DFT results

orthorhombic Zr₂TiN(0 1 0) (Immm), film thickness 8.1 Å
functional: HSE06
D(E) averaged from about 0.2 eV below to about 0.2 eV above E_F: 0.488 states/eV per atom

Heusler ScCu₂Ga(1 1 0), film thickness 10.8 Å
functional: TASK
D(E) averaged from about 0.2 eV below to about 0.2 eV above E_F: 0.426 states/eV per atom

orthorhombic Ni₂AuZn(1 0 0) (Pmmn), film thickness 4.2 Å
functional: GAM
D(E) averaged from about 0.2 eV below to about 0.2 eV above E_F: 1.341 states/eV per atom

TaCo (Cmcm), (110) surface, 8.5 Å film
functional: r2SCAN+SOC
D(E) averaged from about 0.2 eV below to about 0.2 eV above E_F: 0.993 states/eV per atom